First-principles data

Mo7Nb3 (C2/m), (510) face by r2SCAN+rVV10 => γ_surf 3.22 J/m2
diniobium carbide (Nb2C) (P-3m1), dilute solid solution of nitrogen by r²SCAN => solution energy of N on the C site -2.99 eV, heat of solution of nitrogen on the carbon sublattice at the solubility limit 0.17 eV, volume change per N atom substituting for C -1.2 Å3
NbPdTe5 (Cmcm) by vdW-DF-cx => cell volume per atom 27.0 Å³/atom
Nb5Sr2O9 (P4/mmm), (001) face by r²SCAN => adsorption energy of intact N2 (r²SCAN) -1.35 eV
Al16Sr7GeSi16O64 (P1) by r²SCAN => calculated density 3.04 g/cm^3, ΔE vs. competing phases 26 meV per atom, cohesive energy Ec 6.37 eV/atom
Ag19Cu21 (P1), (01-1) face by r²SCAN => γ_surf 1.17 J/m2
Co3AlSi5 (C2/c), (11-1) surface, no spin by r²SCAN => WF 4.55 eV
Mo2AgTmO8 (P2/c), (010) face by r²SCAN (remark: 4f levels left out) => semilocal IP 7.45 eV, CBM depth below vacuum (semi-local functional) 5.69 eV
Ga3In2As3S3 (Pmm2) by r2SCAN+rVV10 => magnetization M 0.00 μB per atom
Ir3Mg (Imm2) by r²SCAN => formation energy of the most stable exchange antisite pair 1.70 eV
ordered Mg2Zr0.5Ti2.5O8 (P1), spin-restricted by r2SCANh => heat of formation -3.26 eV/atom
PaDyO4 (I41/amd) by r²SCAN => heat of formation -4.04 eV/atom
PbHgNa2 (Cmcm) by r2SCAN+rVV10 => cell volume per atom 27.9 Å³/atom
InZnAsSe (R3m) by HSE06 with spin-orbit coupling where it matters, at 300 K => HSE06 hole DOS mass 0.35 m_0
Zn2Zr13 (P-1), (023) face by r²SCAN => γ_surf 1.70 J/m2
Ta2CuS4 (Pnma) by r2SCAN+D4 => calculated density 7.38 g/cm^3, ΔE vs. competing phases -5 meV per atom, electronic density of states at the Fermi level N(EF) 0.28 per eV per atom
Zn2GeTe4 (I-42m) by r²SCAN => cell volume per atom 31.0 Å³/atom
NeCu64 (Fm-3m), spin-restricted by r²SCAN => calculated density 8.99 g/cm^3, cohesive energy Ec 3.74 eV/atom, electronic density of states at the Fermi level N(EF) 0.263 per eV per atom
AlCuSeS (I212121) by r2SCANh => heat of formation -0.91 eV/atom
Ta2InS4 (Imm2) by r2SCAN+rVV10 => bulk modulus B0 56 GPa
Zr3Rb2Te6 (C2/m) by r2SCAN+rVV10 => G 18 GPa, Young's modulus 46 GPa
Ga16Co3Gd4 (P4/mmm), (102) face by r²SCAN => γ_surf 1.31 J/m2
ordered GaAs0.25P0.75 (P-43m), (110) face by r²SCAN => γ_surf 0.86 J/m2
ordered Mg0.5Zn0.5Te0.5Se0.5 (R3m) by HSE => computed direct gap Eg^dir 2.53 eV, bandgap calculated with spin–orbit coupling (SOC) 2.24 eV
LaSnO (P4/nmm), (102) surface by RPBE => DFT-RPBE adsorption energy E_ads of H 0.01 eV
Ba2AgInO4 (P4/mmm) by r²SCAN => bulk modulus B0 88 GPa
Y2OS2 (P21/c) by r²SCAN => calculated density 4.43 g/cm^3, ΔE vs. competing phases 11 meV per atom, cohesive energy Ec 6.35 eV/atom
Bi2SnSe (R-3m) by r2SCAN+rVV10 => G 35 GPa, Young's modulus 87 GPa
TaHfN (P4/nmm), helium interstitial (He_{i}) by r²SCAN => binding energy (BE) of one additional He atom -3.79 eV, change in cell volume induced by one extra helium atom 6.9 Å3, M_tot(host cell + one He atom) − M_tot(host cell) 0.00 μ_B
Nb30Hf6C36F (P-4m2), spin-restricted by r²SCAN => heat of formation -0.68 eV/atom
Pt3Si4 (C2/m) by r²SCAN => cell volume per atom 16.0 Å³/atom
ZnPt2Sr3 (Pnma) by r²SCAN => calculated density 7.14 g/cm^3, ΔE vs. competing phases 3 meV per atom, cohesive energy Ec 3.78 eV/atom, electronic density of states at the Fermi level N(EF) 0.43 per eV per atom